Calculated properties

| formula | space group | case | theory | remark | result |
|---|---|---|---|---|---|
| Ag1 Au1 Ca1 Sr1(110) | F-43m | 10.5 Å film | rVV10 | doubtful: it includes the strain energy of another functional's geometry | surface energy γ 0.65 J/m^2 |
| Cu1 Ru4 Zr5(110) | P4/mmm | 4.6 Å film | GGA-PBEsol | - | calculated band-gap energy 0.00 eV |
| Ge3 Mg8 Si1 | Pm-3m | neutral interstitial germanium (Ge_i), 24-atom cell | HSE06 | - | calculated electronic gap between occupied and empty levels 0.000 eV |
| Ac1 N4 P1 Zn2 | I-42m | nitrogen-site oxygen (O_N), 1 in 16 | HSE06 | doubtful: it includes the strain energy of another functional's geometry | ΔE_sub -0.97 eV |
| Ag12 Ga1 Zn3 | P4/mmm | neutral carbon interstitial defect (C_i), 32-atom cell, from the pure elements | r²SCAN | - | E_f 3.14 eV |
| Mg2 Ni1 Si1(11-20) | P6_3/mmc | 8.2 Å film | PET-OMat-S (machine-learned potential) | - | surface energy γ 1.11 J/m^2 |
| Hf1 N4 Ti1 Zr2 | I-4m2 | - | r²SCAN | - | lattice parameter a 4.502 Å; length of lattice vector c 8.979 Å |
| Fe7 Ir1 | I4/mmm | neutral iron vacancy (V_Fe) (site 2 of 3), 32-atom cell, Ir-rich | SevenNet-l3i5 (machine-learned potential) | - | E_f 1.23 eV |